{"formula": "TiSnSe4", "sg": "P2/m", "case": "nanosheet, thickness 1 layer", "xc": "PBE+D3(BJ)", "formation energy from the elements [eV atom⁻¹]": -0.57}
{"formula": "BiSbSe3", "sg": "R3m", "case": "sheet, 1 layer", "xc": "PBE+D3(BJ)", "formation energy from the elements [eV atom⁻¹]": -0.25}